Simulation summary

Na$_2$TeO$_4$ (disodium tellurate) in C2/m / r2SCAN / ΔH$_f$: -1.5 eV per atom; vs experiment: Na2TeO4 (phase not stated): formation enthalpy -313 kcal/mol (298 K)
Ag1 In1 Mg2 in Fm-3m / r2SCAN / volume: 20 Å³/atom
La5Mg in Cmmm / PBEsol / logarithmically averaged phonon energy ħω_log: 6.2 meV / London penetration depth λ$_L$ in the clean limit: 94 nm / ξ$_0$ (clean limit): 19 nm / superconducting gap anisotropy on the Fermi surface: 24 % / twice the first moment of the Eliashberg function α²F(ω): 80 meV²
Pb2ZrTiO6 in I4mm / DD-r2SCANH with spin-orbit coupling / calculated band gap: 3.5 eV
Ac1 O4 Sb1 in I4$_1$/a / r2SCAN / ΔH$_f$: -2.5 eV per atom
3R-niobium disulphide / r2SCAN / mass per unit volume: 4.20 g/cm³ / energy above the convex hull of competing phases: -22 meV atom⁻¹ / crystal binding energy relative to isolated atoms: 5.33 eV per atom / density of states at the Fermi level: 0.53 per eV per atom; vs experiment: density 4.4 g/cm³ (rhombohedral, 298 K); NbS2 (phase not stated): cohesive energy 5.68 eV per atom
delafossite CuCoO2 in R-3m / r2SCAN / magnetic moment per atom: 0.0 μ_B/atom
Au1 Na2 Sb1 in R3m / r2SCAN+rVV10 / mass per unit volume: 6.36 g/cm³ / energy above the convex hull of competing phases: 47 meV atom⁻¹ / crystal binding energy relative to isolated atoms: 2.68 eV per atom / density of states at the Fermi level: 0.02 per eV per atom
Bi1 Ce2 N1 O1 in I-4m2 / r2SCAN / maximum on-site magnetic moment: 0.40 μ_B / magnetic polarization J: 0.00 T / magnitude of the spin polarization at the Fermi level: 0.0 % / lowest energy among non-FM spin configurations, referenced to FM: -18 meV per magnetic atom
LiNb$_3$O$_8$ (lithium triniobate) in P2$_1$/c / HSE06 (remark: without LO-TO splitting) / highest-frequency Γ mode without LO–TO splitting: 929 1/cm
InNbO$_4$ (indium orthoniobate) in P2/c / HSE06 / calculated direct gap E$_g$^dir: 4.96 eV
Bi2O2BrCl3 in Cm / r2SCAN+rVV10 / volume: 22 Å³/atom
HgBr$_2$ (mercury(II) bromide) in P4$_2$/nmc / HSE06+D3 / calculated direct gap E$_g$^dir: 2.43 eV / mass per unit volume: 6.23 g/cm³ / energy above the convex hull of competing phases: 24 meV atom⁻¹; vs experiment: HgBr2 (Cmc21): band gap 3.6 eV; HgBr2 (rhombic, Cmc21): density 6.05 g/cm³
Ag1 Ba1 Bi1 In2 in I4mm / r2SCAN / mass per unit volume: 7.50 g/cm³ / energy above the convex hull of competing phases: 35 meV atom⁻¹ / crystal binding energy relative to isolated atoms: 2.88 eV per atom / density of states at the Fermi level: 0.33 per eV per atom
P2 Rb2 Si1 in Ibam / r2SCAN+rVV10 / magnetic moment per atom: 0.0 μ_B/atom
K1 Mn1 Te2 in I-4m2 / r2SCAN / magnetic moment per atom: 1.0 μ_B/atom
I2 S1 Sn2 in R-3m / r2SCAN / electron effective mass m*: 0.31 mₑ
F1 S1 Sc1 in Pmmn / r2SCAN+D4 / volume: 19 Å³/atom
Ruddlesden-Popper Ba$_2$ZrS$_4$ / HSE06 / calculated direct gap E$_g$^dir: 1.53 eV
BaLaInTe3 in Imm2 / HSE06 / ΔH$_f$: -1.5 eV per atom
O3 Pb1 Pt1 in Cmcm, temperature: 300 / Boltzmann equation in PET-MAD, on a structure that the potential relaxed and DFT didn't / coherence fraction κ$_C$/κ$_L$ at 300 K (MLIP, BTE): 1 % / four-phonon scattering rate normalized to the total rate for heat-carrying phonons at 300 K (BTE with MLP force constants): 7 % / thermal-conductivity-weighted median phonon mean free path at 300 K from the BTE with a machine-learning interatomic potential: 35.5 nm
SrSnAs in P4/nmm / r2SCAN / ΔH$_f$: -0.9 eV per atom
Cs1 F3 Ga1 in P-3m1 / r2SCAN / magnetic moment per atom: 0.0 μ_B/atom
CsCu2I3 in Cmcm / r2SCAN / high-frequency relative permittivity: 3.99 / frequency of the softest optical mode at the Brillouin-zone center: -30 1/cm / top of the phonon spectrum at Γ with the LO–TO correction applied: 151 1/cm